Relaxed structures from a DFT study of interstitial H in amorphous In-Nb oxide (In:Nb = 5:1)

They can include metastable forms and reference structures, such as a clean host or a free molecule. Learned potentials proposed many of the starting structures, and made any amorphous part.

A periodic cell (HIn50Nb10O100, charge -1), relaxed in HSE06:
161
Lattice="12.8532 0 0 0 12.8532 0 0 0 12.8532" pbc="T T T"
O 7.618 0.376 0.021
O 4.111 0.728 0.01
In 12.782 8.226 0.021
In 8.926 11.677 0.018
O 9.407 5.849 0.138
O 2.08 8.473 0.075
O 10.972 11.56 0.132
In 4.206 5.561 0.379
O 7.916 3.338 0.69
O 2.02 5.591 0.738
O 10.484 8.493 0.741
O 12.13 6.497 1.081
O 6.412 5.657 1.19
O 4.287 3.447 1.286
O 10.832 1.835 1.427
O 3.229 10.822 1.393
Nb 10.202 6.66 1.536
O 1.491 0.731 1.596
O 0.609 3.19 1.695
O 6.025 8.845 1.698
O 0.162 9.502 1.841
In 2.613 7.679 1.886
In 11.064 10.462 1.884
O 9.073 11.091 2.022
In 1.382 11.443 2.034
In 6.252 3.734 2.076
In 9.293 2.904 2.235
In 0.555 5.179 2.287
In 2.536 2.535 2.403
O 10.32 4.848 2.408
O 4.231 6.482 2.391
O 8.696 7.314 2.603
In 4.82 10.346 2.555
O 6.085 11.983 2.572
In 12.473 1.385 2.724
In 6.505 7.108 2.736
O 12.324 12.029 2.863
O 7.266 2.181 3.125
O 1.189 6.963 3.158
O 3.212 9.042 3.401
O 11.174 6.937 3.581
In 7.859 11.332 3.62
O 3.681 1.304 3.65
In 12.736 8.419 3.68
In 5.673 0.876 3.793
O 2.426 4.275 3.871
O 6.094 4.696 3.896
O 11.055 9.691 3.897
O 2.277 11.816 3.985
O 1.159 1.937 4.136
O 9.477 3.518 4.236
O 12.49 4.519 4.232
In 4.115 5.515 4.254
O 11.209 1.124 4.429
Nb 10.653 5.123 4.379
In 9.518 8.322 4.443
O 7.635 9.356 4.449
O 5.912 7.246 4.774
In 11.427 11.89 4.788
O 4.882 10.12 4.885
Nb 2.291 0.439 5.019
In 7.489 3.165 5.125
O 9.367 11.708 5.08
O 6.707 12.428 5.081
O 9.353 6.328 5.192
O 1.068 9.31 5.24
O 2.982 7.122 5.316
Nb 3.14 8.965 5.267
Nb 1.256 3.581 5.434
O 5.681 2.225 5.516
O 0.704 0.063 5.915
Nb 6.397 8.958 5.891
In 10.684 2.298 6.05
O 2.629 2.561 6.146
O 8.693 1.87 6.296
O 10.78 4.54 6.255
O 3.527 0.033 6.396
O 4.438 5.116 6.356
H 2.701 10.319 6.438
O 10.042 8.548 6.491
In 5.229 11.728 6.458
In 8.291 12.739 6.522
O 12.718 2.833 6.592
O 7.747 4.533 6.643
O 1.389 5.028 6.614
In 6.324 5.946 6.598
O 11.933 11.032 6.658
O 4.555 8.62 6.775
In 4.55 2.985 7.008
O 6.807 10.363 6.988
O 7.23 7.755 7.091
In 10.024 6.574 7.182
Nb 0.833 9.827 7.159
In 2.813 6.333 7.295
O 6.48 0.161 7.636
O 1.837 8.348 7.551
In 12.72 0.032 7.828
In 10.338 10.078 7.809
O 10.868 1.023 7.88
In 12.187 4.369 8.019
O 11.896 6.422 8.128
O 1.474 11.287 8.179
O 9.102 11.758 8.217
O 4.228 11.118 8.279
O 12.292 9.262 8.36
O 6.288 2.925 8.514
O 3.591 3.873 8.637
In 8.174 4.063 8.644
O 1.584 0.955 8.662
O 6.335 5.76 8.822
O 8.973 6.079 8.846
O 4.287 1.096 8.932
In 4.356 9.072 8.86
Nb 3.044 12.465 8.877
O 10.379 3.8 8.98
O 3.709 6.952 9.046
Nb 6.275 1.131 9.187
In 7.526 7.485 9.316
O 8.266 1.383 9.374
O 9.155 9.13 9.434
In 2.087 2.767 9.464
Nb 9.97 0.427 9.588
O 0.646 4.171 9.622
O 11.678 12.193 9.591
In 12.236 7.725 9.728
O 6.245 9.097 9.744
In 7.722 10.698 9.78
In 4.682 5.165 9.855
O 6.421 12.258 10.208
O 2.979 9.336 10.376
O 2.942 12.206 10.644
In 10.359 4.951 10.716
O 9.281 11.96 10.709
O 8.382 4.064 10.862
O 10.732 6.945 10.907
O 6.09 1.794 11.134
O 0.715 6.951 11.116
In 2.794 7.422 11.1
O 10.138 1.594 11.167
O 3.044 5.311 11.215
O 11.932 9.353 11.291
O 2.465 2.559 11.507
O 7.625 7.307 11.491
In 12.325 11.509 11.455
In 9.634 8.568 11.569
O 0.094 0.797 11.654
O 5.491 4.49 11.73
In 1.02 4.889 11.708
In 8.116 2.111 11.774
O 11.91 4.157 11.95
O 8.062 9.95 11.985
In 4.459 2.646 12.124
O 4.635 7.376 12.205
In 3.054 10.349 12.203
In 5.756 12.517 12.225
In 7.452 5.339 12.278
O 5.149 10.559 12.292
In 2.018 0.584 12.388
In 11.744 2.184 12.445
In 6.229 8.771 12.368
O 1.239 11.376 12.587

A periodic cell (HIn50Nb10O100, charge -1), relaxed in r2SCAN:
161
Lattice="12.8532 0 0 0 12.8532 0 0 0 12.8532" pbc="T T T"
In 12.69 8.091 0.004
O 7.589 0.398 0.135
O 9.354 5.764 0.126
O 4.084 0.791 0.205
O 10.977 11.437 0.219
In 8.928 11.701 0.155
In 4.061 5.757 0.342
O 1.97 5.306 0.644
O 7.8 3.359 0.691
O 10.514 8.421 0.747
O 6.219 5.708 1.084
O 12.077 6.333 1.098
O 4.163 3.482 1.355
O 10.697 1.7 1.525
Nb 10.169 6.548 1.535
O 6.234 8.665 1.469
O 3.188 10.175 1.617
O 1.591 0.59 1.736
O 0.463 2.977 1.69
O 0.213 9.308 1.878
In 2.442 8.108 1.971
In 11.133 10.336 1.951
In 5.228 10.355 1.998
In 6.125 3.802 2.062
In 0.592 5.044 2.238
O 9.17 11.104 2.151
In 1.46 11.317 2.187
In 9.125 2.787 2.271
In 2.533 2.399 2.425
O 4.063 6.817 2.371
O 10.129 4.74 2.457
O 8.684 7.275 2.592
In 12.379 1.248 2.795
In 6.468 7.029 2.757
O 6.216 11.933 2.81
O 12.399 11.91 2.953
O 1.253 6.809 3.116
O 7.128 2.34 3.157
O 11.169 6.831 3.599
O 5.886 5.016 3.725
O 3.641 1.262 3.844
O 2.307 4.168 3.766
In 12.799 8.241 3.838
In 8.143 11.486 3.831
O 2.145 9.161 3.865
In 5.683 0.774 3.972
O 11.109 9.644 3.958
In 3.859 5.562 4.09
O 2.394 11.765 4.112
O 12.45 4.385 4.197
O 4.879 9.74 4.202
O 1.045 1.799 4.263
O 9.527 3.284 4.326
Nb 10.605 5.015 4.385
In 9.548 8.217 4.39
O 7.782 9.485 4.437
O 11.106 0.93 4.51
H 4.966 10.682 4.512
O 7.601 0.327 4.845
O 6.129 7.39 4.839
In 11.566 11.742 4.957
Nb 2.229 0.388 5.13
O 9.251 6.189 5.127
In 7.569 2.948 5.218
Nb 3.289 8.975 5.276
Nb 1.164 3.525 5.43
O 3.095 7.153 5.504
O 5.681 2.171 5.591
O 9.589 11.464 5.631
O 0.25 8.741 5.835
O 0.515 12.525 5.935
Nb 6.684 9.03 5.981
In 10.711 2.226 6.086
O 4.423 5.033 6.149
O 2.622 2.665 6.186
O 10.77 4.485 6.289
In 6.305 5.977 6.434
O 10.113 8.398 6.432
In 5.112 11.906 6.488
O 12.715 2.719 6.638
O 7.613 4.473 6.609
O 1.209 5.064 6.55
O 2.497 9.932 6.623
O 3.178 0.096 6.717
In 8.391 0.041 6.752
O 8.737 2.109 6.789
O 4.899 8.974 6.761
In 4.584 3.045 7.031
O 7.507 7.706 7.035
O 7.438 10.334 7.086
In 9.846 6.453 7.163
O 11.803 10.822 7.241
In 2.882 5.93 7.343
Nb 0.604 9.814 7.269
In 9.714 10.125 7.431
O 6.47 0.223 7.675
O 10.82 0.931 7.889
In 12.699 0.054 7.959
In 12.192 4.368 8.027
O 11.696 6.386 8.166
O 4.298 11.251 8.406
In 8.343 3.657 8.488
O 3.569 4.15 8.545
O 1.37 11.382 8.462
O 9.044 11.894 8.472
O 6.218 2.986 8.578
O 5.978 6.212 8.596
O 0.654 8.659 8.641
O 1.516 1.043 8.77
O 8.822 5.826 8.829
In 4.403 9.149 8.843
O 3.387 7.205 8.852
O 4.173 1.269 9.023
O 10.464 3.637 9.019
Nb 2.904 12.418 8.961
Nb 6.128 1.177 9.254
In 7.559 7.46 9.277
In 2.23 2.816 9.437
O 9.097 9.113 9.378
O 8.195 1.493 9.527
O 0.737 4.206 9.542
Nb 9.997 0.457 9.742
In 12.08 7.668 9.737
O 11.702 12.364 9.819
In 4.689 5.412 9.915
O 6.243 9.141 9.854
In 7.735 10.755 9.871
O 6.348 12.278 10.259
O 3.037 9.463 10.373
In 10.262 4.893 10.694
O 8.317 4.022 10.841
O 2.966 12.279 10.803
O 10.576 6.916 10.909
In 2.565 7.501 10.889
O 9.243 12.029 10.889
O 2.971 5.425 11.085
O 0.546 6.859 11.145
O 5.995 1.799 11.229
O 11.861 9.339 11.243
O 10.148 1.635 11.311
O 7.639 7.249 11.424
O 2.41 2.613 11.528
In 1.004 4.793 11.647
In 9.613 8.608 11.588
In 12.363 11.489 11.591
O 5.396 4.531 11.701
In 8.087 2.109 11.787
O 0.061 0.749 11.925
O 11.865 4.136 11.909
O 4.581 7.391 11.895
O 8.045 9.972 12.022
In 4.383 2.729 12.204
In 6.222 8.702 12.166
In 3.036 10.292 12.248
In 5.717 12.644 12.242
In 7.392 5.289 12.26
In 2.023 0.593 12.47
In 11.754 2.238 12.644
O 5.147 10.647 12.628
O 1.993 8.382 12.801
O 1.301 11.327 12.769

A periodic cell (HIn50Nb10O100, charge -1), relaxed in HSE06:
161
Lattice="12.8532 0 0 0 12.8532 0 0 0 12.8532" pbc="T T T"
In 12.695 8.1 0.032
O 7.577 0.371 0.088
O 4.088 0.76 0.144
In 8.911 11.683 0.138
O 9.335 5.795 0.17
O 10.954 11.423 0.208
In 4.065 5.747 0.354
O 1.983 5.273 0.628
O 7.803 3.342 0.691
O 10.503 8.419 0.753
O 6.222 5.694 1.088
O 12.071 6.345 1.098
O 4.185 3.431 1.361
O 10.724 1.769 1.519
O 6.214 8.662 1.479
Nb 10.168 6.567 1.554
O 3.176 10.192 1.622
O 1.611 0.605 1.717
O 0.515 3.003 1.762
O 0.197 9.355 1.888
In 2.466 8.123 1.987
In 5.213 10.354 1.994
In 11.115 10.363 1.957
In 6.13 3.794 2.064
O 9.16 11.142 2.145
In 0.602 5.065 2.231
In 1.438 11.348 2.163
In 9.142 2.833 2.269
O 4.049 6.798 2.37
In 2.539 2.404 2.454
O 10.146 4.769 2.471
O 8.689 7.274 2.612
In 12.389 1.299 2.795
In 6.48 7.024 2.757
O 6.189 11.916 2.828
O 12.378 11.957 2.935
O 1.228 6.845 3.077
O 7.146 2.352 3.162
O 11.168 6.844 3.6
O 5.882 5.024 3.702
O 2.33 4.186 3.8
In 12.789 8.265 3.822
In 8.122 11.466 3.824
O 3.635 1.241 3.858
O 2.188 9.142 3.883
O 11.093 9.655 3.943
In 5.679 0.765 3.988
In 3.886 5.562 4.102
O 2.323 11.78 4.103
O 12.458 4.423 4.22
O 4.888 9.73 4.216
O 1.056 1.814 4.286
O 9.535 3.32 4.318
Nb 10.625 5.022 4.394
In 9.559 8.218 4.406
O 7.796 9.48 4.449
O 11.123 0.98 4.506
H 4.978 10.669 4.506
O 7.591 0.301 4.832
O 6.171 7.38 4.845
In 11.561 11.794 4.934
Nb 2.202 0.384 5.125
In 7.59 2.935 5.211
O 9.299 6.199 5.157
Nb 3.308 8.959 5.291
Nb 1.193 3.548 5.444
O 3.129 7.143 5.502
O 5.696 2.177 5.581
O 9.608 11.488 5.625
O 0.222 8.781 5.81
O 0.484 12.544 5.94
Nb 6.686 9.024 5.982
In 10.738 2.237 6.1
O 2.632 2.69 6.194
O 4.459 5.043 6.165
O 10.779 4.482 6.29
In 6.333 5.98 6.459
O 10.092 8.407 6.451
In 5.09 11.907 6.497
O 12.734 2.76 6.64
O 7.594 4.444 6.604
O 1.252 5.073 6.552
O 2.482 9.881 6.62
In 8.378 0.036 6.733
O 3.146 0.088 6.697
O 8.763 2.091 6.763
O 4.909 8.979 6.761
In 4.605 3.057 7.014
O 7.446 10.332 7.047
O 7.476 7.718 7.055
In 9.881 6.464 7.181
In 2.919 5.932 7.345
Nb 0.583 9.816 7.254
O 11.801 10.824 7.261
In 9.716 10.141 7.421
O 6.473 0.217 7.67
O 10.842 0.947 7.923
In 12.695 0.032 7.978
In 12.194 4.365 8.035
O 11.707 6.374 8.195
O 4.266 11.238 8.4
O 1.37 11.376 8.433
In 8.35 3.655 8.471
O 3.579 4.125 8.545
O 9.038 11.898 8.453
O 6.228 2.958 8.564
O 5.971 6.196 8.62
O 0.594 8.671 8.614
O 1.518 1.039 8.762
O 8.797 5.83 8.794
In 4.396 9.147 8.85
O 3.381 7.212 8.851
Nb 2.891 12.416 8.943
O 4.195 1.223 9.007
O 10.452 3.667 9.013
Nb 6.129 1.165 9.238
In 7.55 7.454 9.286
In 2.223 2.81 9.427
O 9.077 9.117 9.382
O 8.199 1.486 9.515
O 0.728 4.182 9.552
Nb 9.978 0.428 9.728
In 12.097 7.654 9.764
O 11.686 12.359 9.839
In 4.686 5.376 9.919
O 6.233 9.133 9.856
In 7.732 10.737 9.873
O 6.354 12.268 10.235
O 3.051 9.438 10.4
In 10.262 4.887 10.694
O 2.923 12.271 10.763
O 8.328 4.029 10.861
O 10.556 6.906 10.886
In 2.584 7.491 10.917
O 9.237 12.008 10.868
O 2.97 5.427 11.068
O 5.996 1.796 11.201
O 0.56 6.862 11.164
O 10.117 1.612 11.288
O 11.864 9.319 11.27
O 7.617 7.237 11.425
O 2.435 2.595 11.503
In 1.005 4.796 11.639
In 9.613 8.59 11.593
In 12.35 11.484 11.601
O 5.386 4.521 11.712
In 8.07 2.104 11.773
O 0.055 0.74 11.947
O 11.868 4.117 11.896
O 4.568 7.391 11.945
O 8.047 9.949 12.023
In 4.39 2.708 12.205
In 6.215 8.688 12.177
In 5.714 12.621 12.202
In 7.394 5.285 12.271
In 3.024 10.281 12.259
In 2.023 0.596 12.455
In 11.707 2.213 12.586
O 5.135 10.636 12.628
O 1.986 8.379 12.829
O 1.3 11.331 12.753

A periodic cell (HIn50Nb10O100, charge -1), relaxed in r2SCAN:
161
Lattice="12.8532 0 0 0 12.8532 0 0 0 12.8532" pbc="T T T"
O 7.537 0.428 0.048
In 8.866 11.735 0.011
O 4.053 0.711 0.059
O 2.131 8.256 0.094
O 10.918 11.605 0.108
O 9.401 5.703 0.171
In 4.017 5.643 0.466
O 7.804 3.369 0.687
O 1.778 5.174 0.758
O 10.294 8.463 0.78
O 12.151 6.609 1.077
O 6.272 5.686 1.235
O 4.173 3.432 1.349
O 10.623 1.699 1.427
O 0.324 2.874 1.524
Nb 10.174 6.662 1.499
O 3.011 10.294 1.548
O 1.555 0.628 1.558
O 6.27 8.725 1.634
O 0.045 9.578 1.635
In 10.987 10.461 1.831
In 0.112 4.888 1.993
O 9.012 11.127 2.017
In 1.298 11.42 1.984
In 6.15 3.756 2.092
In 5.017 10.328 2.092
In 9.241 2.986 2.17
In 2.524 8.097 2.236
In 2.438 2.46 2.336
O 10.685 4.755 2.322
O 3.974 6.538 2.407
O 6.064 12.005 2.592
In 12.32 1.306 2.74
O 8.732 7.04 2.734
In 6.493 7.053 2.874
O 12.279 12.037 2.853
O 7.156 2.237 3.155
O 11.268 6.949 3.537
In 0.068 8.316 3.519
O 4.019 9.042 3.532
O 3.589 1.187 3.635
In 7.846 11.376 3.657
In 5.625 0.885 3.833
O 2.409 4.154 3.821
O 11.148 9.73 3.816
O 6.029 4.893 3.872
O 2.23 11.709 3.988
O 1.077 1.932 4.065
O 9.167 3.881 4.051
O 12.56 4.518 4.145
In 3.99 5.43 4.236
O 11.102 1.105 4.446
Nb 10.617 5.146 4.39
In 9.717 8.355 4.365
O 7.867 9.367 4.402
H 2.187 10.948 4.595
In 11.403 11.81 4.785
O 6.048 7.458 4.958
Nb 2.327 0.597 5.149
In 7.386 3.317 5.14
O 9.348 11.757 5.116
O 6.74 12.51 5.122
Nb 1.133 3.6 5.333
O 9.572 6.469 5.332
O 3.107 7.075 5.339
O 5.528 10.075 5.335
Nb 4.014 8.762 5.379
O 5.589 2.304 5.479
O 0.206 8.888 5.548
O 0.721 0.09 5.883
In 10.716 2.215 6.126
O 2.575 2.429 6.095
O 10.779 4.368 6.103
Nb 7.106 8.996 6.144
O 2.66 9.794 6.075
O 8.666 2.043 6.291
O 4.365 5.05 6.371
O 3.564 12.765 6.378
In 8.342 0.037 6.53
O 1.367 5.006 6.524
O 9.476 8.886 6.486
O 12.734 2.823 6.61
In 5.379 11.712 6.604
O 7.629 4.673 6.676
O 11.872 11.123 6.703
In 6.123 6.083 6.771
In 4.464 2.975 7.037
O 5.061 8.263 7.082
Nb 0.797 9.5 7.141
In 9.762 6.891 7.346
O 7.562 7.528 7.303
In 2.74 6.274 7.351
O 7.075 10.344 7.396
O 6.548 0.211 7.669
In 12.7 12.747 7.841
O 10.882 1.039 7.908
O 1.536 7.998 7.915
In 10.315 10.237 7.872
In 12.056 4.398 7.984
O 11.704 6.45 8.015
O 1.477 11.18 8.144
O 4.29 11.01 8.294
O 9.076 11.904 8.254
O 12.12 9.255 8.374
O 6.169 2.956 8.529
O 3.47 3.894 8.644
In 8.126 4.028 8.629
O 1.543 0.86 8.651
O 4.212 1.039 8.843
Nb 2.962 12.28 8.84
O 6.302 5.735 8.945
O 10.319 3.722 8.969
In 4.447 8.983 8.954
O 9.002 6.015 9.051
O 3.709 6.876 9.098
Nb 6.135 1.159 9.222
O 8.197 1.471 9.431
In 1.983 2.697 9.396
O 9.156 9.128 9.443
O 0.586 4.181 9.544
In 7.504 7.405 9.508
Nb 9.931 0.513 9.623
O 11.59 12.131 9.586
In 12.234 7.672 9.662
In 7.698 10.721 9.723
In 4.644 5.08 9.935
O 6.249 9.058 9.992
O 6.311 12.222 10.209
O 2.996 9.329 10.386
O 2.962 12.137 10.645
In 10.27 4.956 10.725
O 9.185 12.03 10.722
O 8.295 4.054 10.87
O 0.711 6.903 11.046
O 10.788 6.942 10.978
In 2.784 7.368 11.046
O 5.982 1.785 11.146
O 10.129 1.628 11.223
O 3.012 5.263 11.308
O 11.898 9.356 11.302
In 12.286 11.498 11.446
O 2.394 2.521 11.451
In 9.684 8.636 11.543
O 0.043 0.766 11.634
In 0.966 4.802 11.635
O 7.719 7.259 11.61
In 8.064 2.122 11.757
O 5.433 4.45 11.816
O 11.837 4.145 11.972
O 8.049 9.983 11.969
O 4.672 7.327 12.114
In 4.36 2.664 12.182
In 5.702 12.544 12.205
In 1.99 0.541 12.312
In 6.279 8.714 12.331
In 3 10.213 12.251
In 7.375 5.3 12.353
In 11.75 2.165 12.558
O 1.251 11.333 12.562
O 5.101 10.572 12.66
In 0.011 8.205 12.786

A periodic cell (HIn50Nb10O100, charge -1), relaxed in HSE06:
161
Lattice="12.8532 0 0 0 12.8532 0 0 0 12.8532" pbc="T T T"
O 7.532 0.387 0.006
O 4.073 0.689 0.013
In 8.848 11.696 0.002
O 2.112 8.267 0.092
O 10.894 11.592 0.115
O 9.352 5.726 0.246
In 3.981 5.629 0.449
O 7.784 3.35 0.681
O 1.729 5.174 0.726
O 10.259 8.457 0.787
O 12.127 6.617 1.081
O 6.258 5.674 1.229
O 4.162 3.425 1.326
O 10.63 1.752 1.459
Nb 10.164 6.687 1.529
O 1.585 0.63 1.552
O 0.325 2.871 1.558
O 6.249 8.701 1.621
O 0.023 9.597 1.639
O 3.002 10.303 1.553
In 10.974 10.474 1.842
In 0.098 4.887 1.989
O 8.997 11.121 2.013
In 1.29 11.437 1.984
In 9.251 3.071 2.13
In 6.119 3.765 2.104
In 5.017 10.321 2.066
In 2.51 8.121 2.236
In 2.436 2.454 2.348
O 10.692 4.777 2.335
O 3.905 6.536 2.364
O 6.05 11.975 2.627
In 12.315 1.322 2.774
O 8.734 7.059 2.772
In 6.503 7.04 2.866
O 12.266 12.054 2.851
O 7.114 2.262 3.162
O 11.264 6.955 3.542
In 0.058 8.328 3.529
O 4.036 9.048 3.519
O 3.609 1.22 3.637
In 7.838 11.37 3.655
In 5.621 0.883 3.849
O 2.4 4.163 3.81
O 5.98 4.947 3.844
O 11.133 9.729 3.816
O 9.163 3.905 4.028
O 2.164 11.758 3.997
O 1.088 1.942 4.08
O 12.562 4.532 4.152
In 3.959 5.456 4.203
Nb 10.628 5.138 4.402
In 9.723 8.351 4.4
O 11.168 1.081 4.51
O 7.886 9.383 4.45
H 2.195 10.991 4.593
In 11.387 11.793 4.781
O 6.055 7.483 4.946
In 7.439 3.261 5.148
O 9.345 11.769 5.085
O 6.744 12.512 5.124
Nb 2.334 0.626 5.161
Nb 1.155 3.624 5.338
O 3.122 7.104 5.297
O 9.628 6.465 5.362
Nb 4.006 8.793 5.355
O 5.519 10.082 5.353
O 5.622 2.314 5.497
O 0.195 8.901 5.556
O 0.792 0.168 5.987
O 2.645 9.822 6.001
O 2.593 2.466 6.08
O 10.774 4.335 6.08
Nb 7.074 9.001 6.142
In 10.768 2.188 6.174
O 8.723 1.999 6.264
O 3.617 12.792 6.309
O 4.365 5.08 6.363
In 8.354 0.013 6.522
O 1.44 5.035 6.474
O 9.518 8.877 6.517
O 12.762 2.893 6.635
In 5.388 11.725 6.614
O 7.612 4.647 6.655
In 6.141 6.077 6.712
O 11.89 11.148 6.698
In 4.487 3.014 7.011
O 5.015 8.269 7.063
Nb 0.809 9.515 7.125
In 2.777 6.339 7.3
O 7.537 7.537 7.279
In 9.78 6.921 7.365
O 7.078 10.329 7.394
O 6.587 0.185 7.676
O 1.599 8.049 7.854
In 10.35 10.235 7.883
In 12.723 12.732 7.89
O 10.933 1.057 7.977
In 12.039 4.403 8.01
O 11.703 6.448 8.056
O 1.495 11.173 8.137
O 9.12 11.895 8.237
O 4.274 11.003 8.275
O 12.153 9.251 8.372
O 6.227 2.903 8.506
In 8.095 4.079 8.629
O 1.577 0.849 8.699
O 3.535 3.813 8.677
O 4.259 0.958 8.854
O 6.283 5.715 8.914
In 4.438 8.983 8.945
Nb 2.971 12.266 8.865
O 10.289 3.762 8.96
O 8.975 6.037 9.027
O 3.69 6.87 9.092
Nb 6.156 1.138 9.21
In 1.992 2.699 9.41
O 8.219 1.406 9.453
O 0.586 4.164 9.548
In 7.469 7.392 9.488
O 9.163 9.121 9.45
Nb 9.93 0.48 9.64
O 11.608 12.107 9.612
In 12.187 7.697 9.697
In 7.709 10.699 9.714
In 4.621 5.098 9.931
O 6.243 9.042 9.968
O 6.333 12.195 10.196
O 3.018 9.315 10.4
O 2.958 12.099 10.646
In 10.254 4.941 10.724
O 9.213 11.982 10.713
O 8.295 4.051 10.88
O 0.692 6.922 11.038
O 10.744 6.92 10.978
In 2.767 7.369 11.045
O 6.001 1.778 11.118
O 10.123 1.6 11.231
O 2.982 5.27 11.294
O 11.876 9.336 11.327
O 2.426 2.486 11.441
In 12.273 11.491 11.476
In 0.929 4.833 11.62
O 7.681 7.232 11.587
In 9.647 8.603 11.553
O 0.036 0.756 11.685
In 8.062 2.101 11.75
O 5.41 4.445 11.795
O 11.817 4.124 11.954
O 8.03 9.951 11.967
O 4.648 7.31 12.107
In 4.378 2.642 12.168
In 5.701 12.516 12.165
In 1.994 0.54 12.317
In 6.255 8.686 12.324
In 2.985 10.206 12.258
In 7.354 5.284 12.356
In 11.737 2.156 12.57
O 1.249 11.333 12.562
O 5.089 10.554 12.653
In 0.004 8.212 12.811

A periodic cell (In50Nb10O100), relaxed in r2SCAN:
160
Lattice="12.8532 0 0 0 12.8532 0 0 0 12.8532" pbc="T T T"
In 8.873 11.76 0.024
O 7.573 0.475 0.084
O 4.029 0.749 0.06
O 9.458 5.786 0.114
O 10.927 11.5 0.124
In 4.031 5.655 0.422
O 7.829 3.412 0.71
O 1.862 5.245 0.669
O 10.662 8.469 0.83
O 6.243 5.724 1.224
O 4.187 3.438 1.35
O 12.267 6.496 1.26
O 10.659 1.687 1.421
O 3.165 10.409 1.393
O 0.378 2.9 1.494
Nb 10.242 6.566 1.537
O 1.549 0.619 1.608
O 6.222 8.738 1.64
In 2.752 8.309 1.855
In 10.948 10.447 1.862
O 9.002 11.144 2.031
In 6.152 3.783 2.091
In 0.452 4.866 2.147
In 5.103 10.406 2.105
In 1.424 11.388 2.074
In 9.204 2.863 2.22
O 0.822 9.166 2.263
In 2.508 2.408 2.371
O 10.489 4.78 2.364
O 3.831 6.602 2.364
O 8.744 7.166 2.614
O 6.135 12.071 2.599
In 12.392 1.265 2.676
O 12.309 11.908 2.818
In 6.483 7.068 2.862
O 7.177 2.271 3.163
O 3.86 9.142 3.504
O 11.25 6.914 3.635
O 3.648 1.231 3.693
O 2.264 4.25 3.68
In 7.904 11.428 3.709
O 5.959 4.947 3.837
In 12.674 8.375 3.795
O 11.04 9.718 3.816
In 5.659 0.914 3.86
O 2.233 11.748 3.995
O 1.11 1.881 4.062
O 9.278 3.665 4.145
O 12.505 4.476 4.138
In 3.907 5.471 4.195
In 9.58 8.294 4.336
O 11.123 1.097 4.363
Nb 10.622 5.071 4.417
O 7.803 9.407 4.404
In 11.479 11.873 4.827
O 5.963 7.495 4.9
Nb 2.274 0.371 5.049
In 7.434 3.303 5.185
O 9.408 11.783 5.175
O 6.763 12.523 5.151
O 9.433 6.372 5.252
O 3.014 7.105 5.301
Nb 3.948 8.791 5.346
O 5.446 10.115 5.31
Nb 1.157 3.497 5.4
O 5.638 2.322 5.499
O 0.249 8.704 5.699
O 0.607 0.061 5.86
In 10.69 2.182 6.066
O 2.605 2.519 6.082
Nb 7.023 9.01 6.136
O 10.756 4.347 6.157
O 4.321 5.091 6.326
O 2.667 9.673 6.314
O 8.658 2.022 6.36
O 9.491 8.813 6.443
O 3.498 12.779 6.439
O 1.31 5.012 6.489
In 8.337 0.017 6.599
O 12.706 2.768 6.604
In 5.327 11.756 6.583
O 7.613 4.694 6.691
O 11.907 11.029 6.709
In 6.082 6.098 6.763
In 4.482 3.017 7.008
O 5.076 8.279 7.03
In 2.659 6.296 7.333
In 9.702 6.794 7.27
O 7.532 7.538 7.275
Nb 0.786 9.5 7.252
O 7.053 10.367 7.359
O 6.508 0.224 7.685
In 10.275 10.179 7.821
In 12.683 12.739 7.838
O 10.845 0.995 7.865
In 12.038 4.355 7.987
O 11.65 6.408 7.964
O 1.391 7.949 8.103
O 1.456 11.178 8.2
O 4.305 11.056 8.322
O 9.079 11.86 8.293
O 12.079 9.287 8.448
O 1.54 0.857 8.623
O 6.164 2.973 8.554
O 3.482 3.907 8.613
In 8.123 4.022 8.645
O 4.192 1.053 8.936
O 6.312 5.767 8.934
In 4.477 9.001 8.901
Nb 2.953 12.292 8.852
O 10.305 3.71 8.995
O 3.714 6.906 9.032
O 9.013 6.024 9.059
Nb 6.13 1.168 9.244
O 8.195 1.47 9.447
In 2.026 2.68 9.36
O 9.137 9.13 9.449
O 0.61 4.147 9.495
In 7.533 7.434 9.507
Nb 9.946 0.517 9.636
In 12.279 7.597 9.569
O 11.623 12.208 9.634
In 7.709 10.737 9.754
In 4.655 5.091 9.886
O 6.256 9.081 9.986
O 6.344 12.254 10.24
O 3.015 9.356 10.307
In 10.277 4.995 10.714
O 2.897 12.146 10.681
O 9.203 12.039 10.753
O 8.303 4.077 10.883
O 0.702 6.812 11.001
O 10.853 6.983 11.009
In 2.749 7.407 10.982
O 10.14 1.638 11.228
O 5.989 1.813 11.182
O 3.044 5.313 11.231
O 11.945 9.368 11.305
O 2.363 2.577 11.452
In 9.788 8.716 11.538
In 12.319 11.495 11.469
In 1.027 4.723 11.595
O 7.662 7.261 11.613
O 0.031 0.77 11.702
In 8.082 2.152 11.76
O 5.429 4.5 11.811
O 11.859 4.178 11.917
O 8.123 9.956 12.021
In 3.028 10.337 12.111
In 4.347 2.701 12.17
In 5.726 12.612 12.236
O 4.524 7.495 12.255
In 6.276 8.742 12.323
In 1.965 0.569 12.362
In 7.392 5.316 12.365
In 11.75 2.229 12.553
O 5.18 10.625 12.602
In 12.749 7.976 12.691
O 1.221 11.324 12.671
O 1.961 8.406 12.771
